First-principles data

bare W(110), reaction [C4H9S]* + HfI4 → I* + [C4H9S]HfI3 at a full inhibitor layer of butanethiol (bound by BuSH → C4H9S* + ½ H2; 6.1 per nm²), 1.48 nm² cell, gas at 10 Pa; transition-state theory on r²SCAN+rVV10 (remark: not checked against measurements; an inhibitor lifts off the surface, over an unknown barrier; from a constrained structure, not a true saddle; with estimated vibrations); Arrhenius activation energy for reaction from the adsorbed state (250 °C) 3.85 eV; log10(ν / s⁻¹) of the reaction out of the adsorbed state at 250 °C 12.1; log10 of the first-order rate constant for reaction of the adsorbed species, in s⁻¹, at 250 °C -25.0; log10 of the reaction probability at 250 °C -39.6
amorphous SiO2 with 4.1 OH per 100 Å² of surface, reaction O-H* + Al(iBu)3 → O-Al(iBu)2* + isobutane (Al(iBu)3 = triisobutylaluminium) at a full inhibitor layer of (dimethylamino)trimethylsilane (bound by SiMe3(NMe2) + H* → SiC3H9* + C2H7N; 2.8 per nm²), less one molecule per cell,, 1.45 nm² cell, gas at 10 Pa; transition-state theory on optB88-vdW//r²SCAN+rVV10 (remark: not checked against measurements; one patch of a glass that a learned potential made; the slab has a lower form; with estimated vibrations); Arrhenius activation energy for reaction from the adsorbed state (250 °C) 0.69 eV; log10 of the first-order rate constant for reaction of the adsorbed species, in s⁻¹, at 250 °C 6.4; common logarithm of the rate coefficient for the reverse process (per second) at 250 °C -10.9; Arrhenius activation energy for desorption of the gaseous product at 250 °C 0.46 eV; log10 of the desorption rate constant of the gaseous product in s⁻¹ at 250 °C 10.9; log10 of the reaction probability at 250 °C -2.0
amorphous HfO2 with 6.7 OH per 100 Å² of surface, reaction O-H* + LaCp3 → O-La(C5H5)2* + CpH (LaCp3 = tris(cyclopentadienyl)lanthanum) at a full inhibitor layer of (dimethylamino)trimethylsilane (bound by SiMe3(NMe2) + H* → SiC3H9* + C2H7N; 2.5 per nm²), less one molecule per cell,, 1.19 nm² cell, gas at 10 Pa; transition-state theory on HSE06-D3(BJ)//r²SCAN+rVV10 (remark: not checked against measurements; one patch of a glass that a learned potential made; with estimated vibrations); Arrhenius activation energy for reaction from the adsorbed state (250 °C) 1.19 eV; log10 of the first-order rate constant for reaction of the adsorbed species, in s⁻¹, at 250 °C 1.6; common logarithm of the rate coefficient for the reverse process (per second) at 250 °C 7.1; log10 of the reaction probability at 250 °C -3.5
pristine Cu(111), reaction Ru(chd)(CO)3 → Ru(chd)(CO)2* + CO* (Ru(chd)(CO)3 = tricarbonyl(1,3-cyclohexadiene)ruthenium) at a full inhibitor layer of 3-hexyne (bound by hexyne → C6H9* + ½ H2; 2.7 per nm²), 1.48 nm² cell, gas at 10 Pa; transition-state theory on rev-vdW-DF2//r²SCAN+rVV10 (remark: not checked against measurements; with estimated vibrations); Arrhenius activation energy for reaction from the adsorbed state (250 °C) 1.52 eV; log10 of the first-order rate constant for reaction of the adsorbed species, in s⁻¹, at 250 °C -2.1; common logarithm of the rate coefficient for the reverse process (per second) at 250 °C 4.5; log10 of forward reaction events per site per second at 250 °C, disregarding the reverse reaction -13.3
bare Ru(0001), reaction Ru(tmm)(CO)3 → Ru(tmm)(CO)2* + CO* (Ru(tmm)(CO)3 = tricarbonyl(trimethylenemethane)ruthenium) at a full inhibitor layer of butyl(dimethylamino)dimethylsilane (bound by SiMe2(nBu)(NMe2) → SiC8H20N* + ½ H2; 1.9 per nm²), less one molecule per cell,, 1.57 nm² cell, gas at 10 Pa; transition-state theory on r²SCAN+rVV10 (remark: not checked against measurements; with estimated vibrations); Arrhenius activation energy for reaction from the adsorbed state (250 °C) 0.21 eV; log10(ν / s⁻¹) of the reaction out of the adsorbed state at 250 °C 13.1; log10 of the first-order rate constant for reaction of the adsorbed species, in s⁻¹, at 250 °C 11.1; common logarithm of the rate coefficient for the reverse process (per second) at 250 °C 12.5; log10 of forward reaction events per site per second at 250 °C, disregarding the reverse reaction 4.2
bare TiN(100) surface, reaction [C8H17O3P]H* + MoO2Cl2 → [C8H17O3P]MoOCl2(OH)* at a full inhibitor layer of octylphosphonic acid (bound by OctPO3H2 → PC8H18O3* + ½ H2; 5.0 per nm²), less one molecule per cell,, 1.78 nm² cell, gas at 10 Pa; transition-state theory on optB88-vdW//r²SCAN+rVV10 (remark: not checked against measurements; a higher saddle may lie on the way; from a constrained structure, not a true saddle; its electronic state is in doubt; the top may be a constrained point on the way into the layer; with estimated vibrations); Arrhenius activation energy for reaction from the adsorbed state (400 °C) 0.95 eV; log10 of the first-order rate constant for reaction of the adsorbed species, in s⁻¹, at 400 °C 4.9; common logarithm of the rate coefficient for the reverse process (per second) at 400 °C 2.7; log10 of forward reaction events per site per second at 400 °C, disregarding the reverse reaction -0.9
amorphous Si3N4 with 4.3 NH2 and 4.3 NH per nm², reaction CCTBA → Co2(CO)5(C6H10)* + CO (CCTBA = dicobalt hexacarbonyl tert-butylacetylene), 1.16 nm² cell, gas at 10 Pa; transition-state theory on ωB97M-V//r²SCAN+rVV10 (remark: r2SCAN+rVV10 missed its lab check on sticking probabilities; a lower, reacted state exists; its edge-sharing tetrahedra may be unusually reactive; its electronic state is in doubt; one patch of a glass that a learned potential made; the adsorbed and transition states count from slightly different forms of the surface; the reference surface relaxed to a lower form; the slab has a lower form); Arrhenius activation energy for reaction from the adsorbed state (250 °C) 1.22 eV; log10 of the first-order rate constant for reaction of the adsorbed species, in s⁻¹, at 250 °C 2.8
bare (100)-oriented Ge surface reconstructed into a p(2×2) pattern of tilted dimers, reaction Ge2H6 → GeH2(GeH3)* + H*, 1.28 nm² cell, gas at 10 Pa; transition-state theory on HSE06-D3(BJ)//r²SCAN+rVV10 (remark: r2SCAN+rVV10 missed its lab check on sticking probabilities; a lower path may exist); Arrhenius activation energy for reaction from the adsorbed state (250 °C) 0.55 eV; log10 of the first-order rate constant for reaction of the adsorbed species, in s⁻¹, at 250 °C 6.5; common logarithm of the rate coefficient for the reverse process (per second) at 250 °C -2.9; log10 of forward reaction events per site per second at 250 °C, disregarding the reverse reaction 1.7
pristine Mo(110), reaction Al(iBu)3 → Al(iBu)2* + iBu* (Al(iBu)3 = triisobutylaluminium) at a full inhibitor layer of (dimethylamino)trimethylsilane (bound by SiMe3(NMe2) → SiC5H14N* + ½ H2; 2.0 per nm²), less one molecule per cell,, 1.54 nm² cell, gas at 10 Pa; transition-state theory on rev-vdW-DF2//r²SCAN+rVV10 (remark: not checked against measurements; with estimated vibrations); Arrhenius activation energy for reaction from the adsorbed state (250 °C) 0.14 eV; log10 of the first-order rate constant for reaction of the adsorbed species, in s⁻¹, at 250 °C 11.7; common logarithm of the rate coefficient for the reverse process (per second) at 250 °C 7.2; log10 of the reaction probability at 250 °C 0.0
amorphous Al2O3 with 7.2 OH per 100 Å² of surface, reaction O-H* + MoCl5 → O-MoCl4* + HCl at a full inhibitor layer of FC6H4NH2 (bound by FC6H4NH2 + OH* → C6H5NF* + H2O; 3.6 per nm²), less one molecule per cell,, 1.11 nm² cell, gas at 10 Pa; transition-state theory on rev-vdW-DF2//r²SCAN+rVV10 (remark: not checked against measurements; one patch of a glass that a learned potential made; the slab has a lower form; with estimated vibrations); Arrhenius activation energy for reaction from the adsorbed state (400 °C) 0.56 eV; log10 of the first-order rate constant for reaction of the adsorbed species, in s⁻¹, at 400 °C 10.3; log10 of the reaction probability at 400 °C -3.1
pristine NiSi(010) in the Pnma setting, where b is the smallest lattice parameter, reaction Hf(NMe2)4 → Hf(NMe2)3* + NMe2* (with further changes of bonds; Hf(NMe2)4 = tetrakis(dimethylamido)hafnium), 1.13 nm² cell, gas at 10 Pa; transition-state theory on rev-vdW-DF2//r²SCAN+rVV10 (remark: this method missed its lab check on sticking probabilities; a lower path may exist; crowded by its periodic images; other bonds change too; the slab has a lower form); Arrhenius activation energy for reaction from the adsorbed state (250 °C) 0.99 eV; log10 of the first-order rate constant for reaction of the adsorbed species, in s⁻¹, at 250 °C 4.1; common logarithm of the rate coefficient for the reverse process (per second) at 250 °C 1.5; log10 of forward reaction events per site per second at 250 °C, disregarding the reverse reaction 3.8